First-principles data

DFT (PBEsol) gives a substitutional Al impurity at the Ti site in AlB2-type TiB₂ (1 out of 8) an electronic density of states near the Fermi level (within about 0.4 eV) of 0.136 states/eV per atom.

hybrid DFT (HSE06) gives a substitutional Gd impurity at the La site (13-fold site) in La₃Zn₂ (space group I4/mmm) (1 out of 15) an electronic density of states near the Fermi level (within about 0.4 eV) of 0.736 states/eV per atom, a spin polarisation in the vicinity of the Fermi level of 3.39 %, a net spin magnetisation per cell of 7.218 Bohr magnetons and a max. atomic spin moment ms of 7.463 Bohr magnetons.

hybrid DFT (HSE06) predicts that YIrSi₃ (space group I4mm) has an electronic density of states near the Fermi level (within about 0.4 eV) of 0.225 states/eV per atom.

r2SCAN+SOC predicts that a neutral vacant In site (site 2 of 3) in Sc₃In₅ (space group Cmmm) (32-atom supercell) has an electronic density of states near the Fermi level (within about 0.4 eV) of 0.614 states/eV per atom.

OFR2 predicts that a neutral vacant Al site in MoPd₆Al (space group P4/mmm) (32-atom supercell) has an electronic density of states near the Fermi level (within about 0.4 eV) of 0.638 states/eV per atom, a spin polarisation in the vicinity of the Fermi level of 9.77 %, a net spin magnetisation per cell of 1.409 Bohr magnetons and a max. atomic spin moment ms of 0.382 Bohr magnetons.

DFT (PBEsol) gives CuAu₅Ag₂In₆Sn₂ (space group Fmm2) (remark: doubtful) an electronic density of states near the Fermi level (within about 0.4 eV) of 0.311 states/eV per atom.

DFT (PBEsol) predicts that Li substituting for Cu (site 2 of 5) in Y2Cu7Al (space group P-4m2) (1 in 28) has an electronic density of states near the Fermi level (within about 0.4 eV) of 0.524 states/eV per atom.

rev-vdW-DF2 predicts that a neutral vacant Zr site (next to 2 Ge and 4 Si) in Zr₃GeSi (space group C2/m) (30-atom supercell) has an electronic density of states near the Fermi level (within about 0.4 eV) of 0.728 states/eV per atom.

r2SCAN+SOC predicts that a substitutional Hf impurity at the Sr site in SrCoGa₅ (space group P4/mmm) (1 out of 4) has an electronic density of states near the Fermi level (within about 0.4 eV) of 0.333 states/eV per atom.

BEEF-vdW predicts that Hf₃Zr₂C₂N₃ (space group Cm) has an electronic density of states near the Fermi level (within about 0.4 eV) of 0.247 states/eV per atom.

DFT (PBEsol) gives a substitutional Pt impurity at the Co site in ThCr2Si2-type LaCo₂Si₂ (1 out of 10) an electronic density of states near the Fermi level (within about 0.4 eV) of 0.799 states/eV per atom.

r2SCAN-L gives a neutral vacant Ga site in Zn₂Ga₂Al₃ (space group P1̄) (28-atom supercell) an electronic density of states near the Fermi level (within about 0.4 eV) of 0.370 states/eV per atom.